{"formula": "intermetallic MgRh₂Al", "sg": "P4/mmm", "case": "Al_{Mg}×, supercell size: 32 atoms", "xc": "v2-sregTM", "density of states within about 0.4 eV of the Fermi level [states/eV per atom]": 0.281}
{"formula": "SrSn2Te3", "sg": "C2/m", "case": "P substituting for Te (site 1 of 2), 1 in 15", "xc": "r2SCAN", "lattice constant a [Å]": 7.863, "lattice constant b [Å]": 13.79, "lattice constant c [Å]": 4.570, "mean distance from the doped site to its 6 nearest neighbours [Å]": 2.928, "change in volume per atom [%]": -2.296}
{"formula": "(010) intermetallic MgIn₂ surface", "sg": "Cm", "case": "8.4 Å thick layer", "xc": "HSE06", "remark": "doubtful: it includes the strain energy of another functional's geometry", "surface energy [J/m2]": 0.52}
{"formula": "τ-MnAl", "case": "Cr_{Al}, 1 in every 16 substituted", "xc": "r²SCAN+rVV10", "remark": "doubtful", "substitution energy [eV]": 0.74}
{"formula": "indium telluride (In₇Te₁₀)", "sg": "R32", "case": "Mo_{In} (site 1 of 3), 1 in every 14 substituted", "xc": "PET-OMat-S+D3(BJ) (machine-learned potential)", "substitution energy [eV]": 2.94}
{"formula": "rhodium antimonide (RhSb)", "sg": "Pnma", "case": "(001) slab, 9.5 Å thick layer", "xc": "PET-OMAD-S (machine-learned potential)", "surface energy [J/m2]": 1.09}
{"formula": "(001) intermetallic FePt₂ surface", "sg": "I4/mmm", "case": "11.3 Å thick layer", "xc": "HSE06", "remark": "doubtful: it includes the strain energy of another functional's geometry", "surface energy [J/m2]": 1.45}
{"formula": "InGa₅As₃Sb₃", "sg": "Pm", "case": "Cd_{Ga} (site 5 of 5), 1 in every 10 substituted", "xc": "r2SCAN", "calculated gap between filled and empty levels [eV]": 0.000}
{"formula": "aluminum tungsten oxide (Al₂WO₆)", "sg": "P4₂/mnm", "case": "Mo_{W}, 1 in every 4 substituted", "xc": "HSE06", "remark": "doubtful: it includes the strain energy of another functional's geometry", "substitution energy [eV]": 1.16}
{"formula": "MnCoPt6", "sg": "P4/mmm", "case": "neutral Co-on-Pt antisite (next to 4 Co and 8 Pt), 32-atom cell", "xc": "r2SCAN", "remark": "not the ground state", "density of states within about 0.4 eV of the Fermi level [states/eV per atom]": 0.705, "spin polarisation near the Fermi level [%]": -6.45, "largest spin moment on one atom [μB]": 4.176}
{"formula": "magnesium palladium gold phosphide (Mg₄Pd₉AuP₄)", "sg": "Cm", "case": "two solute atoms far from each other", "xc": "r²SCAN+D3(BJ)-ATM+SOC", "density of states within about 0.4 eV of the Fermi level [states/eV per atom]": 0.237}
{"formula": "intermetallic YNi₄Cu₈", "sg": "C2/m", "case": "Ni_{Cu}× (14-fold site), supercell size: 26 atoms", "xc": "r2SCAN", "mean outward shift of the defect site's first shell of neighbours [Å]": -0.013, "largest shift of a host atom [Å]": 0.029}